{"compound": "interstitial O in a non-crystalline In-Ga-Zn mixed oxide (In:Ga:Zn = 3:1:1 by moles of metal)", "system": "at a site where it rests at charge 0 as a peroxide ion, with O bonded to Zn at 1.97 Å, Ga at 2.04 Å, and O bonded to In at 2.09 Å, In at 2.19 Å, Fermi level at the conduction band minimum, against ½O2", "method": "DD-PBE0", "remark": "a learned potential made the glass; not checked against measurements, and a related check on crystals missed; one site in one model", "E_f (q = 0) [eV]": 0.59, "E_f (q = -2) [eV]": -0.82}
{"compound": "near-interface oxygen vacancy in the Al2O3/As-terminated In0.5Ga0.5As(001) stack", "system": "1.0 Å into the amorphous Al2O3 from interface 1, the upper As-terminated (001) face of In0.5Ga0.5As against Al2O3, at a site bonded to 3 Al, Fermi level at the VBM of In0.5Ga0.5As, against O2 molecules", "method": "HISS", "remark": "one site in one model; includes a wider rearrangement of the stack; not converged with the cell's size; not checked against measurements", "E_f (q = 0) [eV]": 5.08}
{"compound": "atomic O adsorbate/CoSi(100) (mixed Co/Si termination)", "method": "r2SCAN+rVV10//rev-vdW-DF2", "remark": "the same calculation in rev-vdW-DF2 missed its lab check; the slab's lower magnetic state isn't used", "E_f (vs. H2O(g), H2(g)) [eV]": -0.46}
{"compound": "Ti(cyclo[CCHCHCHCHCH]) adsorbed on Si-terminated TiSi(210) (axes b < c < a)", "method": "r2SCAN+rVV10//rev-vdW-DF2", "remark": "the same calculation in rev-vdW-DF2 missed its lab check", "ΔEf (vs. Ti(s), CH4(g), H2(g)) [eV]": 6.10}
{"compound": "TaCl2 on N-terminated ε-TaN(10-11)", "method": "RPBE//rev-vdW-DF2", "remark": "the same calculation in rev-vdW-DF2 missed its lab check", "ΔEf (vs. Ta(s), HCl(g), H2(g)) [eV]": -2.87}
{"compound": "Si-terminated C49-TiSi2(021) slab (cell edges a < c < b) with adsorbed CHOH", "method": "RPBE//rev-vdW-DF2", "remark": "the same calculation in rev-vdW-DF2 missed its lab check", "formation energy referenced to gas-phase CH4, H2O and H2 [eV]": 2.31}
{"compound": "Ru(CH2CHCH2)2/Ru(0001)", "method": "optB88-vdW//rev-vdW-DF2", "remark": "the same calculation in rev-vdW-DF2 missed its lab check", "ΔEf (vs. Ru(s), CH4(g), H2(g)) [eV]": 4.90}
{"compound": "interstitial H atom in the vicinity of the a-HfO2/a-InGa3Zn2O8 interface", "system": "3.3 Å into the amorphous InGa3Zn2O8 from interface 2, bonded to 1 O at charge +1, bonded to 1 O at charge -1, Fermi level at the VBM of amorphous InGa3Zn2O8, against H2 molecules", "method": "HISS", "remark": "one site in one model; includes a wider rearrangement of the stack; the H stays a proton, with its electrons on the stack's own atoms; not converged with the cell's size; not checked against measurements", "E_f (q = -1) [eV]": 4.65}
{"compound": "fluorine substituting for oxygen in amorphous indium gallium zinc oxide (In:Ga:Zn = 1:1:2)", "system": "O site originally coordinated by two Ga (1.84, 1.88 Å) and one Zn (1.97 Å), Fermi level at the CBM, referenced to ½F2 and ½O2", "method": "DD-PBE0", "remark": "a learned potential made the glass; not checked against measurements; one site in one model; includes a lasting rearrangement of the glass", "E_f (q = +1) [eV]": -0.25}
{"compound": "AlH(N(CH3)2) adsorbed on the Mo(110) surface", "method": "RPBE//rev-vdW-DF2", "remark": "the same calculation in rev-vdW-DF2 missed its lab check; a bond is so stretched that an adsorbate may be little more than its pieces", "E_f (vs. Al(s), CH4(g), NH3(g), H2(g)) [eV]": 1.17}
{"compound": "interstitial O in amorphous In-Ga-O with an In/Ga atomic ratio of 3/1", "system": "at a site where it rests at charge 0 as a peroxide ion, with O bonded to In at 2.18 Å, In at 2.20 Å, In at 2.37 Å, and O bonded to Ga at 2.14 Å, In at 2.19 Å, Fermi level at the conduction band minimum, against ½O2", "method": "HISS", "remark": "a learned potential made the glass; not checked against measurements, and a related check on crystals missed; a single hole may be bound too weakly; one site in one model", "E_f (q = -1) [eV]": 0.86}
{"compound": "interstitial O in amorphous In-Zn-O with an In/Zn atomic ratio of 1/1", "system": "at a site where it rests at charge 0 as a peroxide ion, with O bonded to Zn at 1.94 Å, In at 2.22 Å, Zn at 2.38 Å, and O bonded to Zn at 1.95 Å, In at 2.28 Å, Zn at 2.47 Å, Fermi level at the conduction band minimum, against ½O2", "method": "HISS", "remark": "a learned potential made the glass; not checked against measurements, and a related check on crystals missed; one site in one model", "E_f (q = 0) [eV]": 1.00, "E_f (q = -2) [eV]": -0.89}
{"compound": "H_i near the Al2O3/Al0.25Ga0.75N(0001) interface", "system": "1.4 Å into the amorphous Al2O3 from interface 1, the Ga face, (0001), of Al0.25Ga0.75N against Al2O3, bonded to 1 H at charge +1, bonded to 1 Al + 1 Ga at charge -1, Fermi level at the VBM of Al0.25Ga0.75N, against H2 molecules", "method": "HSE06", "remark": "one site in one model; the defect moves or rebonds away from this site; not checked against measurements", "E_f (q = +1) [eV]": -1.72, "E_f (q = 0) [eV]": 1.50}
{"compound": "CH2CHCC adsorbed on Cu(111)", "method": "optB88-vdW//rev-vdW-DF2", "remark": "the same calculation in rev-vdW-DF2 missed its lab check", "E_f (vs. CH4(g), H2(g)) [eV]": 5.98}
{"compound": "CHC(O)O/Ir(111)", "method": "RPBE//rev-vdW-DF2", "remark": "the same calculation in rev-vdW-DF2 missed its lab check", "formation energy referenced to gas-phase CH4, H2O and H2 [eV]": 3.99}
{"compound": "interstitial F in a non-crystalline In-Ga-Zn mixed oxide (In:Ga:Zn = 1:1:4 by moles of metal)", "system": "fluoride site in the -1 state, cation–F distances 2.07 Å (Zn), 2.16 Å (In), 2.48 Å (Zn), EF at the CB edge, vs. ½F2", "method": "DD-PBE0", "remark": "a learned potential made the glass; not checked against measurements; one site in one model", "E_f (q = -1) [eV]": -3.84}
{"compound": "interstitial F in a non-crystalline In-Ga-Zn mixed oxide (In:Ga:Zn = 2:1:1 by moles of metal)", "system": "averaged over sites, EF = CBM, ½F2 reference", "method": "HISS", "remark": "a learned potential made the glass; not checked against measurements", "E_f (q = -1) [eV]": -3.57}
{"compound": "Ni(dmap) adsorbed on Ni/Si-terminated NiSi(111)", "system": "dmap: 1-dimethylamino-2-propoxide", "method": "RPBE//rev-vdW-DF2", "remark": "the same calculation in rev-vdW-DF2 missed its lab check", "formation energy w.r.t. Ni(s) + CH4(g) + H2O(g) + NH3(g) + H2(g) [eV]": 3.90}
{"compound": "nitrogen substituting for oxygen in amorphous indium gallium zinc oxide (In:Ga:Zn = 1:2:1)", "system": "O site originally coordinated by two Zn (1.87, 1.91 Å) and one In (1.99 Å), Fermi level at the CBM, referenced to ½N2 and ½O2", "method": "HSE06", "remark": "a learned potential made the glass; not checked against measurements, and a related check on crystals missed; one site in one model", "E_f (q = -1) [eV]": 3.50}
{"compound": "peroxide defect (q = +2) formed by hole self-trapping in amorphous In-Zn oxide with In:Zn = 1:5", "system": "average for sites at the top of the valence band, Fermi energy at the bottom of the conduction band, relative to the film without the defect", "method": "HISS", "remark": "a learned potential made the glass; not checked against measurements, and a related check on crystals missed", "E_f (q = +2) [eV]": 3.71}
{"compound": "AlFI3(ads) on Al3Ti(110) with Al termination", "method": "r2SCAN+rVV10//rev-vdW-DF2", "remark": "the same calculation in rev-vdW-DF2 missed its lab check", "E_f (vs. Al(s), HF(g), HI(g), H2(g)) [eV]": -6.42}
{"compound": "molecule of O2 occupying an interstice of an amorphous InGaZnO4 network quenched at 270 kelvin per picosecond", "system": "site next to a void, relaxing at q = 0 to triplet O2 with no O–metal bonds, Fermi level at the CBM, referenced to gas-phase O2", "method": "r2SCAN", "remark": "a learned potential made the glass; not checked against measurements, and a related check on crystals missed; without dispersion; one site in one model", "E_f (q = 0) [eV]": 0.12}
{"compound": "interstitial N2 in amorphous Ga-Zn-O (Ga:Zn = 1:1)", "system": "cavity-adjacent site, molecular η¹-N2 when q = 0, terminal N not metal-coordinated, bound N at r(Zn–N) = 2.21 Å, EC − EF = 0, relative to N2(g)", "method": "HSE06", "remark": "a learned potential made the glass; not checked against measurements; without dispersion; one site in one model", "E_f (q = 0) [eV]": 0.96}
{"compound": "fluorine substituting for oxygen in amorphous indium gallium zinc oxide (In:Ga:Zn = 5:1:6)", "system": "at an O site originally bonded to Zn at 1.97 Å, In at 2.05 Å, In at 2.12 Å, Zn at 2.33 Å, Fermi level at the conduction band minimum, against ½F2 and ½O2", "method": "HISS", "remark": "a learned potential made the glass; not checked against measurements; one site in one model", "E_f (q = +1) [eV]": -0.98}